reaction Mo((CH3)3CN)2(N(CH3)2)2* → Mo(CH3C(CH2)(CH3)N)((CH3)3CN)(N(CH3)2)2* + H* on Mo(110) precovered with 14.3 Zn per nm², periodic surface cell of 1.75 square nanometres; r2SCAN+rVV10//rev-vdW-DF2 (remark: the same calculation in rev-vdW-DF2 missed its lab check on clean surfaces' barriers; it binds differently on the clean surface); transition-state energy relative to that on the clean surface, both referenced to the gas phase 4.49 eV
surface reaction HCOOH(ads) → COOH(ads) + H(ads) on Ru(0001) precovered with 1.9 ethylcyclopentadienyl groups per nm², periodic surface cell of 1.59 square nanometres; r2SCAN+rVV10//rev-vdW-DF2 (remark: the same calculation in rev-vdW-DF2 missed its lab check on clean surfaces' barriers; the clean surface's cell may differ in width); transition-state energy relative to that on the clean surface, both referenced to the gas phase 0.19 eV
the reaction H2* → 2 H* on Rh(111) precovered with 1.3 (Cp) per nm², 1.57 nm² cell; rev-vdW-DF2 (remark: this method missed its lab check on clean surfaces' barriers; the clean surface's cell may differ in width); transition-state energy relative to that on the clean surface, both referenced to the gas phase 0.05 eV